When Cu₂Zn₂F₇ [C2/m, No. 12] is calculated with PBEsol, the lowest q = 0 optical phonon frequency ν_opt (minus sign if imaginary) is 20.46 cm^-1.
When Ca₂Zr₃O₈ [C2/m, No. 12] is calculated with rigid-ion Morse (force field), the lowest q = 0 optical phonon frequency ν_opt (minus sign if imaginary) is 137.1 cm^-1.